Computed values

| compound | space group | case | theory | remark | calculated band gap [eV] | observed |
|---|---|---|---|---|---|---|
| BaLuTe2F | P4/mmm | - | r²SCAN+rVV10 | - | 1.20 | - |
| orthorhombic magnesium tin sulfide (Mg₄Sn₃S₇) | Imm2 | 1.5 GPa | r²SCANh | - | 0.67 | - |
| orthorhombic ordered Ga₀.₂₅Al₀.₇₅P₀.₅Sb₀.₅ | Amm2 | uniaxial ε_[001] = -3%, ε_⊥ = 0 | optB88-vdW | - | 0.60 | - |
| hexagonal intermetallic Zr₃IrPdIn₃ | P6̄ | - | LDA | - | 0.00 | - |
| tetragonal Ge₂O₇Sr₃ | I4/mmm | - | WC | - | 1.45 | - |
| rhombohedral strontium hafnium lead oxide (Sr₂HfPbO₆) | R3 | - | GW (G0W0 from r²SCAN) | - | 3.97 | - |
| monoclinic iron oxychloride | P2/c | in the FeOBr lattice | rVV10+SOC | - | 0.18 | unstrained FeOCl (Pmmn): band gap = 1.9 eV |
| trigonal cesium zinc iridium chloride (CsZnIrCl₆) | P312 | - | LDA | - | 2.15 | - |
| Ba5YC6 | C2/m | +0.75% uniaxial strain along [010] | PBEsol | - | 0.00 | - |
| cubic chromium arsenide (Cr₂As) | Fm3̄m | - | LDA+U+SOC | not the ground state | 0.00 | - |
| monoclinic sodium calcium hafnium telluride (Na₂CaHfTe₄) | P2/m | (010) in-plane biaxial strain of +1% | DD-PBE0 | - | 0.92 | - |
| orthorhombic ordered CaGa₃Si₀.₅Ge₀.₅ | Amm2 | - | SCAN | - | 0.00 | - |
| tetragonal potassium lanthanum tin oxide (KLaSn₂O₆) | I4̄2m | (001) in-plane biaxial strain of -1% | optB88-vdW | - | 1.66 | - |
| CuSnO2 | C2/m | - | HISS | - | 2.53 | - |
| tetragonal intermetallic HfPd₉Sn₂ | P4/mmm | - | HSE06 | - | 0.00 | - |
| hexagonal AsAuC₂Mn₄ | P6̄m2 | - | HISS | - | 0.00 | - |
| tetragonal ordered LaNiSn₀.₅Si₀.₅As | P4mm | (001) in-plane biaxial strain of -0.5% | HISS+SOC | - | 0.00 | - |
| tetragonal tantalum vanadium oxide (Ta₂VO₆) | P4₂/mnm | +2% biaxial (100) strain at constant perpendicular cell length | PBEsol | not the ground state | 0.00 | - |
| rhombohedral GST124 | R3m | uniaxial ε_[112̄0] = +2.4%, ε_⊥ = 0 | HSE06 | - | 0.35 | - |
| tetragonal Ac₂HfN₂Te₂ | I4/mmm | - | revTPSS | - | 0.75 | - |
| orthorhombic ordered LaAuAl₀.₅In₀.₅Ga₂ | Pmm2 | - | HSE06 | - | 0.00 | - |
| 1T-palladium ditelluride | - | (101̄0) in-plane biaxial strain of +3% | r²SCAN+SOC | - | 0.00 | unstrained PdTe2 (C6, P-3m1): band gap = 0 eV (a metal, no gap) |
| tetragonal intermetallic Ni₂AuZn | P4/mmm | 2.5 GPa | HISS | doubtful: the cell isn't fully relaxed | 0.00 | - |
| tetragonal calcium manganese oxide (Ca₅Mn₅O₁₃) | P4/m | - | r2SCAN | not the ground state | 0.00 | - |
| cubic intermetallic Pd₃Mg₇ | Im3̄m | - | MS2 | - | 0.00 | - |
| rutile SnO2 | P42/mnm | -0.75% biaxial strain in the (100) plane | HSEsol | - | 2.88 | unstrained SnO2 (P42/mnm): band gap = 3.6 eV (bulk) |
| monoclinic AsCu₃S₃Se | Cm | (010) in-plane biaxial strain of -0.75% | LDA | - | 0.00 | - |
| NaLa2TaO6 | P21/c | +2.4% biaxial strain in the (100) plane | HSE06 | - | 5.53 | - |
| trigonal ordered Hf₀.₂₅Zr₀.₇₅Se₁.₅Te₀.₅ | P3m1 | 1.5 GPa | HSE06+D3(BJ) | - | 0.00 | - |
| monoclinic O₄STe | C2/c | - | LDA | - | 2.66 | - |
| monoclinic Ge₃Se₈Sr₂ | C2/m | 4 GPa | MS1 | doubtful: the gap is so narrow that the bands may be crossed or inverted | 0.10 | - |
| Hf4Ru3Zn | P4/mmm | - | HSE06 | - | 0.00 | - |